Simulation summary

compound, space group, case, method, remark, result
gas-phase dissociative ionization e⁻ + AlCl(NHtBu) → AlCl + NHtBu⁺ (rearranged) + 2 e⁻, -, -, r²SCAN-D4//ωB97X-D3(BJ), not checked against measurements, thermochemical threshold Eth(0 K) 7.42 eV
"polar orthorhombic HfO₂ whose cation sites are 12.5% Y and 6.25% Ti, with 3.12% of the O sites vacant to compensate", -, "fully relaxed (zero stress), one Hf₂₆Y₄Ti₂O₆₂ SQS realization, single ferroelectric domain, Voigt axes 1 ∥ long lattice vector and 3 ∥ P counted from fluorite", DFT-r2SCAN, not checked against measurements; the polar phase is strongly distorted, elastic constant C11 358 GPa; elastic constant C22 396 GPa; elastic constant C33 401 GPa; elastic constant C23 130 GPa; elastic constant C13 108 GPa; elastic constant C12 141 GPa
aluminum oxide, "R3̄c, #167", "brittle cleavage parallel to the (011̄2) crystallographic plane, corundum phase, O termination on both faces, interlayer spacing 1.35 Å at the cleavage plane", DFT-r2SCAN, on a k-mesh that may miss the band edges, computed band gap at a rigid opening of 0.15 Å 7.04 eV; computed band gap at a rigid opening of 0.3 Å 6.71 eV; computed band gap at a rigid opening of 0.41 Å 6.37 eV; computed band gap at a rigid opening of 0.45 Å 6.24 eV; computed band gap at a rigid opening of 0.6 Å 5.75 eV; computed band gap at a rigid opening of 0.8 Å 5.15 eV
Ta6Ga5, P63/mmc, r2SCAN structure, DFT-HSE06, -, "resistivity–mean free path product for transport along a, constant-λ approximation 23.7 ×10⁻¹⁶ Ω m²; (ρ₀λ)_c, constant mean free path 18.7 ×10⁻¹⁶ Ω m²; ratio λ/⟨σ⟩ of mean free path to direction-averaged conductivity (constant λ) 21.8 ×10⁻¹⁶ Ω m²"
epsilon-Au₃In, -, r2SCAN-optimized geometry with lattice parameters a < c < b, r²SCAN with spin–orbit coupling, -, G/A (ballistic) across (111) 0.772 ×10¹⁵ S/m²
"P42/nmc tetragonal Hf₀.₅Zr₀.₅O₂, Sr on 3.12% of cation sites, compensating O vacancies on 1.56% of O sites", -, "polar-phase (001) in-plane lattice, ε∥ = -3%, this phase in its lowest-energy epitaxial orientation, single quasirandom Zr₁₆Hf₁₅SrO₆₃ supercell", r²SCAN+rVV10, -, cell volume normalised by the number of cation sites 32.75 Å3; half the trace of the in-plane stress tensor (tensile positive) -9.8 GPa
"EtSH adsorbed on Mo(110), with half a layer of O in threefold hollows (2×1)", -, "coverage 0.89 per nm², intact", rev-vdW-DF2, "at best metastable, as a reacted form is lower in r2SCAN+rVV10", shortest adsorbate–surface S–Mo distance 2.45 Å
Hf(NEtMe)4 adsorbed on a free monolayer of MoS2, -, "adsorbed as the whole molecule, 0.72 per square nanometre", r²SCAN+rVV10, not checked against measurements, adsorption energy E_ads (negative = exothermic) -0.87 eV
organosilicate glass (SiCOH) with two methyl groups to three Si (modelled as Si27C18O45H54), -, "one triplet O2 molecule, at one cell's lowest site, centred 3.13 Å from the nearest atom of the undisturbed glass, closest contact O to H 2.70 Å", rev-vdW-DF2 on r²SCAN+rVV10 geometries, not checked against measurements; the glass is a bond-switching model; the search can miss sites where the gas takes an electron or reacts, "solution energy E_sol (gas-phase reference, negative = bound) -0.25 eV"
wurtzite aluminum nitride, "P6₃mc, #186", "point defect As_Al, -3 charge state, S = 1/2, symmetry close to C1", DFT-HSE06, this charge is never the stable one, spin population summed over all Al atoms 0.16 electrons; spin population summed over all As atoms 0.46 electrons; spin population summed over all N atoms 0.38 electrons
wurtzite Al₀.₆₇Sc₀.₃₃N with 16.7% Gd on the cation sublattice, -, "zero external stress, single Al₂₄Sc₁₆Gd₈N₄₈ SQS cell, concerted ferroelectric switching via layered hexagonal geometry", r²SCAN+rVV10, this method missed its lab check; real films switch at far lower fields, "theoretical intrinsic coercivity from the steepest slope of the polarization-reversal path, forward 13.2 MV/cm; ideal coercive field from the steepest point of the switching energy profile, backward 14.0 MV/cm"
F-atom loss on electron ionization of gaseous BrF₄ (products: BrF₃⁺ + F + 2 e⁻), -, -, ωB97M-V//ωB97X-D3(BJ), not checked against measurements, thermochemical threshold Eth(0 K) 13.06 eV
diamond cubic silicon, -, "C_Si-Pt_Si complex, charge -1, spin 1/2, about Cs symmetry, nucleus: Pt with 1 C at 2.19 Å and 3 Si at 2.34 to 2.40 Å, part of the defect and with the most spin", DD-PBE0 on HSE06 geometries, -, net unpaired spin inside the atomic Voronoi polyhedron 0.219 electrons
"H-transfer step from adsorbed CH₃C(C)NH₂ to the Co(0001) surface, CH₃C(C)NH₂* → CH₂C(C)NH₂* + H*", -, -, RPBE//rev-vdW-DF2, the program warned about an electronic state, activation energy from the adsorbed reactant 1.24 eV
Li single atom on suspended monolayer h-BN containing a four-atom vacancy cluster (N + 3 nearest neighbours), -, -, rev-vdW-DF2 on r²SCAN+rVV10 geometries, the same calculation in r2SCAN+rVV10 missed its lab check, "depth of the deepest binding site below the free-atom energy (positive if bound) 3.92 eV; ΔE at the most stable site, relative to an adatom on the defect-free sheet -3.74 eV"
O₂* → 2 O* on acac-precovered Ru(0001) (1.9 acac/nm²), -, "1.59 nm² cell, acac: acetylacetonate", harmonic transition-state theory on RPBE//rev-vdW-DF2, "any barrier to entering the layer is left out; no saddle, as the path falls straight to the products", "log10 of the reactive sticking coefficient at 300 °C, neglecting site blocking by the layer 0.0"